Simulation summary

PBEsol run on wolfram (W) finished: electronic DOS in a window of about ±0.2 eV centered on the Fermi energy = 0.460 states/eV per atom, mean carrier speed at the Fermi energy = 8.081 10⁵ m/s
PBEsol run on CuCo3Nb2 (R-3m), biaxial ε∥ = +2%, (10-10) plane finished: electronic DOS in a window of about ±0.2 eV centered on the Fermi energy = 1.444 states/eV per atom, strain energy = 13.35 meV per atom, average in-plane normal stress (+ tensile, − compressive) = 8.280 GPa
TM run on Ti3Cu2In3 (P-62m), +0.8% biaxial strain in the (0001) plane finished: electronic DOS in a window of about ±0.2 eV centered on the Fermi energy = 0.744 states/eV per atom, DOS spin polarization near EF = -34.12 %, largest on-site spin moment = 0.160 μ_B
AM05 run on PdAg3La2 (Pmm2) finished: electronic DOS in a window of about ±0.2 eV centered on the Fermi energy = 0.758 states/eV per atom
LDA run on Ti3HfGe4 (Pmmm) finished: electronic DOS in a window of about ±0.2 eV centered on the Fermi energy = 0.540 states/eV per atom
PBEsol+SOC run on Bi2MgEu (I4/mmm) (remark: doubtful: the average over energy may be far from the value at the Fermi level itself, and can even change the other way) finished: electronic DOS in a window of about ±0.2 eV centered on the Fermi energy = 1.176 states/eV per atom
PBEsol run on Al3CuPtNi (Pmm2), pressure: 7.5 GPa finished: electronic DOS in a window of about ±0.2 eV centered on the Fermi energy = 0.414 states/eV per atom
r2SCAN-L run on L12 Pt3Sn (Pm-3m), -2% uniaxial strain along [111] finished: electronic DOS in a window of about ±0.2 eV centered on the Fermi energy = 0.305 states/eV per atom, mean carrier speed at the Fermi energy = 2.913 10⁵ m/s, strain energy = 3.948 meV per atom, uniaxial stress (tension positive) = -3.787 GPa
PBEsol run on Ba2ScS4 (I4/mmm) (remark: doubtful: the average over energy may be far from the value at the Fermi level itself, and can even change the other way) finished: electronic DOS in a window of about ±0.2 eV centered on the Fermi energy = 1.030 states/eV per atom
LAK run on AlNi2Sc3 (P4/mmm) finished: electronic DOS in a window of about ±0.2 eV centered on the Fermi energy = 0.604 states/eV per atom
HSE06 run on Ni4PtPd2Fe (Pmmm), in the unit cell of FeCo2PtNi4 finished: electronic DOS in a window of about ±0.2 eV centered on the Fermi energy = 0.344 states/eV per atom, DOS spin polarization near EF = -29.09 %, largest on-site spin moment = 3.570 μ_B
r²SCAN run on CoAg2Sn4 (C2/m) finished: electronic DOS in a window of about ±0.2 eV centered on the Fermi energy = 0.314 states/eV per atom, isotropic shear modulus μ (Hill approximation) = 39.45 GPa, isotropic Young's modulus in the Voigt–Reuss–Hill (VRH) scheme = 101.5 GPa, ν (Hill average) = 0.287, longitudinal wave velocity of the polycrystalline aggregate = 3.966 km/s, polycrystalline shear wave velocity = 2.169 km/s